Simulation summary

compound & space group & case & theory & result \\
\hline
Cs4Cu3Ag & Pmm2 & -1% (001) biaxial strain & GGA-PBEsol & total energy per atom referenced to zero strain 0.479 meV per atom; mean in-plane stress σ∥ (positive = tensile) -0.215 GPa \\
LaIrH6 & R-3m & -1.2% (11-20) biaxial strain & vdW-DF3-opt1 & total energy per atom referenced to zero strain 1.341 meV per atom; mean in-plane stress σ∥ (positive = tensile) -1.948 GPa \\
Ti2Sn2Te3SSe4 & P1 & +1.2% shear strain between [010] and [001] & GGA-PBEsol & total energy per atom referenced to zero strain 0.128 meV per atom; τ_shear 0.114 GPa \\
Rh2ZnAl & Fm-3m & -1% uniaxial strain along [001] & MACE-MPA-0 (machine-learned potential) & total energy per atom referenced to zero strain 0.941 meV per atom; σ (uniaxial, tension positive) -2.240 GPa \\
PtPd2 & P-3m1 & +3% (0001) biaxial strain & SevenNet-0 (machine-learned potential) & total energy per atom referenced to zero strain 24.25 meV per atom; mean in-plane stress σ∥ (positive = tensile) 7.403 GPa \\
InAlMo2O8 & P-3m1 & +1% equibiaxial strain in (0001), other strain components zero & TPSS & total energy per atom referenced to zero strain 1.380 meV per atom; mean in-plane stress σ∥ (positive = tensile) 1.704 GPa \\
ilmenite-type MgGeO3 & R-3 & +3% equibiaxial strain in (10-10), other strain components zero & MACE-MPA-0+D3(BJ) (machine-learned potential) & total energy per atom referenced to zero strain 20.39 meV per atom; mean in-plane stress σ∥ (positive = tensile) 10.26 GPa \\
Cd5Se3Te2 & R3m & +1.5% [0001] uniaxial strain & r²SCAN+D3(BJ) & total energy per atom referenced to zero strain 1.210 meV per atom; σ (uniaxial, tension positive) 0.849 GPa \\
Sn4GeSi3 & R3m & +4.5% shear strain between [1-100] and [0001] & GFN1-xTB (tight binding) & total energy per atom referenced to zero strain 2.622 meV per atom; τ_shear 0.642 GPa \\
chalcopyrite MgSiP2 & - & -1.5% [001] uniaxial strain & r²SCAN & total energy per atom referenced to zero strain 0.606 meV per atom; σ (uniaxial, tension positive) -0.593 GPa \\
Ga3AlN4 & I-42m & -3% [001] uniaxial strain & CHGNet 0.3.0 (machine-learned potential) & total energy per atom referenced to zero strain 2.802 meV per atom; σ (uniaxial, tension positive) -2.412 GPa \\
CaWO4 & I41/a & +1.5% (001) biaxial strain & PET-MAD-S 1.6 (machine-learned potential) & total energy per atom referenced to zero strain 3.032 meV per atom; mean in-plane stress σ∥ (positive = tensile) 2.404 GPa \\
Hf2SnS4Se2 & P-3m1 & +1.8% [0001]/[1-100] shear strain & r²SCAN+D3(BJ)-ATM & total energy per atom referenced to zero strain 0.168 meV per atom; τ_shear 0.121 GPa \\
Al2PSb & R3m & -1.5% biaxial strain in the (10-10) plane & MS1 & total energy per atom referenced to zero strain 5.215 meV per atom; mean in-plane stress σ∥ (positive = tensile) -2.239 GPa \\
Pb2SnSTe2 & P3m1 & +0.8% biaxial strain in the (0001) plane & r²SCAN & total energy per atom referenced to zero strain 0.834 meV per atom; mean in-plane stress σ∥ (positive = tensile) 0.532 GPa \\
Ba3SrNb2O9 & P-3m1 & +1.2% (0001) biaxial strain & GGA-PBEsol & total energy per atom referenced to zero strain 2.541 meV per atom; mean in-plane stress σ∥ (positive = tensile) 2.155 GPa \\